DFT results

process CH3C(O)OOH + GeH(OH)(SiH3)2 → CH3COOH + Ge(OH)2(SiH3)2 in the aqueous phase, in pure water, 1 M undissociated molecules, continuum solvation only | ωB97M-V/SMD//B3LYP-D4 (remark: checked against only a few measurements) | Δ_rG(25 °C): -376.1 kJ mol⁻¹ | electronic energy difference ΔE_el (products minus reactants): -383.8 kJ mol⁻¹
reaction Si(CH3)(OSiH3)3 + H2SO4 → Si(CH3)(OSiH3)2(OS(O)2(OH)) + SiH3(OH) in aqueous solution, in pure water, 1 M undissociated molecules, continuum solvation only | LC-ωPBE-D3(BJ)/SMD//B3LYP-D4 (remark: checked against only a few measurements) | Δ_rG(25 °C): 14.2 kJ mol⁻¹
process Si(NH2)3(NHCH3) + HF → CH3(NH2) + SiF(NH2)3 in the aqueous phase, in pure water, 1 M undissociated molecules, continuum solvation only | LC-ωPBE-D3(BJ)/SMD//B3LYP-D4 (remark: checked against only a few measurements; the continuum hydrates HF too weakly) | Δ_rG(25 °C): -99.7 kJ mol⁻¹
the aqueous reaction HF + GeH(OH)(SiH3)2 → H2 + GeF(OH)(SiH3)2, undissociated molecules at 1 mol/L in pure water, no explicit solvent | ωB97M-V/C-PCM//B3LYP-D4 (remark: checked against only a few measurements) | Δ_rG(25 °C): -50.8 kJ mol⁻¹
process H2O + Ge(OH)(GeH3)3 → GeH4 + Ge(OH)2(GeH3)2 in the aqueous phase, in pure water, 1 M undissociated molecules, continuum solvation only | LC-ωPBE-D3(BJ)/SMD//B3LYP-D4 (remark: checked against only a few measurements) | Δ_rG(25 °C): -7.6 kJ mol⁻¹
the aqueous reaction CH3C(O)OOH + GeF3(SnH3) → CH3COOH + GeF3(OSnH3), undissociated molecules at 1 mol/L in pure water, no explicit solvent | ωB97M-V/SMD//B3LYP-D4 (remark: checked against only a few measurements) | Δ_rG(25 °C): -322.1 kJ mol⁻¹ | electronic energy difference ΔE_el (products minus reactants): -327.0 kJ mol⁻¹
process HCl + SiH(SiH3)3 → H2 + SiCl(SiH3)3 in the aqueous phase, in pure water, 1 M undissociated molecules, continuum solvation only | PBE0-D3(BJ)/SMD//B3LYP-D4 (remark: checked against only a few measurements) | Δ_rG(25 °C): -54.5 kJ mol⁻¹
process H2O + Ge(GeH3)3(SiH2OH) → SiH2(OH)2 + GeH(GeH3)3 in the aqueous phase, in pure water, 1 M undissociated molecules, continuum solvation only | PBE0-D3(BJ)/SMD//B3LYP-D4 (remark: checked against only a few measurements) | Δ_rG(25 °C): -70.8 kJ mol⁻¹
process H2O + In(OH)2(SbH2)(H2O) → In(OH)3(H2O) + SbH3 in the aqueous phase, in pure water, 1 M undissociated molecules, continuum solvation only | ωB97M-V/C-PCM//B3LYP-D4 (remark: checked against only a few measurements) | Δ_rG(25 °C): 54.7 kJ mol⁻¹
process SiH(OH)(CH3)(SiH3) + HF → SiF(OH)(CH3)(SiH3) + H2 in the aqueous phase, in pure water, 1 M undissociated molecules, continuum solvation only | DLPNO-CCSD(T)/CBS//B3LYP-D4 plus ωB97M-V/SMD solvation (remark: checked against only a few measurements; the continuum hydrates HF too weakly) | Δ_rG(25 °C): -119.6 kJ mol⁻¹
H2O2 + Si(OH)3(OSi(OH)3) → Si(OH)3(OOH) + Si(OH)4 (in water), in pure water, 1 M undissociated molecules, continuum solvation only | PBE0-D3(BJ)/SMD//B3LYP-D4 (remark: checked against only a few measurements) | Δ_rG(25 °C): 25.3 kJ mol⁻¹
process HF + Si(NH2)(OSiH3)2(NHSiH3) → SiH3(NH2) + SiF(NH2)(OSiH3)2 in the aqueous phase, in pure water, 1 M undissociated molecules, continuum solvation only | PBE0-D3(BJ)/SMD//B3LYP-D4 (remark: checked against only a few measurements; the continuum hydrates HF too weakly) | Δ_rG(25 °C): -66.9 kJ mol⁻¹